EAM (force field) gives ZrW₂ intermetallic (space group Fd3̄m) (-3.6% biaxial strain in (001), no Poisson relaxation) a lowest q = 0 optical phonon frequency ν_opt (minus sign if imaginary) of 79.78 1/cm.
PET-OMAD-S (machine-learned potential) predicts that PtGe2 (space group Pnnm) has a lowest q = 0 optical phonon frequency ν_opt (minus sign if imaginary) of 64.33 1/cm.
PET-MAD-S 1.6 (machine-learned potential) gives ZrSi4CGe4 (space group Cm) a lowest q = 0 optical phonon frequency ν_opt (minus sign if imaginary) of 39.32 1/cm.
Tersoff (force field) predicts that SiGe (space group Imm2) (+2% (001) biaxial strain) has a lowest q = 0 optical phonon frequency ν_opt (minus sign if imaginary) of 115.2 1/cm.
CHGNet 0.3.0 (machine-learned potential) predicts that CoNiTe2 (space group P-3m1) (at 20 GPa) has a lowest q = 0 optical phonon frequency ν_opt (minus sign if imaginary) of 76.22 1/cm.
PET-MAD-S 1.6 (machine-learned potential) predicts that potassium silver fluoride (K₂AgF₄) (space group I4/mmm) has a lowest q = 0 optical phonon frequency ν_opt (minus sign if imaginary) of 53.29 1/cm.
PET-OMat-S (machine-learned potential) predicts that MgLiSn (space group F-43m) has a lowest q = 0 optical phonon frequency ν_opt (minus sign if imaginary) of 158.3 1/cm.
PET-MAD-S 1.6 (machine-learned potential) gives Sc₂BN₃ (space group I4/mmm) a lowest q = 0 optical phonon frequency ν_opt (minus sign if imaginary) of -445.7 1/cm.
r2SCAN predicts that K₂SiBrI₅ (space group I4mm) has a lowest q = 0 optical phonon frequency ν_opt (minus sign if imaginary) of -31.73 1/cm.
PET-MAD-S 1.6 (machine-learned potential) gives titanium palladium silver silicide (TiPdAgSi) (space group F4̄3m) a lowest q = 0 optical phonon frequency ν_opt (minus sign if imaginary) of 148.8 1/cm.
PET-OMat-S (machine-learned potential) gives B₅NP₄ (space group Cm) a lowest q = 0 optical phonon frequency ν_opt (minus sign if imaginary) of 166.8 1/cm.
r2SCAN gives wurtzite CdSe (space group P6₃mc) a lowest q = 0 optical phonon frequency ν_opt (minus sign if imaginary) of 33.98 1/cm.
Stillinger-Weber (force field) gives a sheet of Mo₂SeS₃ (strained -0.8% along both in-plane axes) a lowest q = 0 optical phonon frequency ν_opt (minus sign if imaginary) of 136.1 1/cm.
GFN1-xTB (tight binding) predicts that In₃PAs₂ (space group I4̄m2) has a lowest q = 0 optical phonon frequency ν_opt (minus sign if imaginary) of 23.45 1/cm.
GFN1-xTB (tight binding) gives tin silicide (SnSi₅) (space group P3m1) a lowest q = 0 optical phonon frequency ν_opt (minus sign if imaginary) of 51.83 1/cm.
PET-OMat-S+D3(BJ) (machine-learned potential) predicts that Mo₂SSe₂Te (space group Pm) has a lowest q = 0 optical phonon frequency ν_opt (minus sign if imaginary) of 26.94 1/cm.